Q: What does r2SCAN+rVV10 give for HF adsorbed on bare hexagonal La2O3(0001) (coverage 0.83 per nm², reacted: split into F (on La) and H (on O), 1 F-H bond opened)?
A: The shortest bond from adsorbate F to surface La is 2.48 Å and the shortest bond from adsorbate H to surface O is 0.96 Å.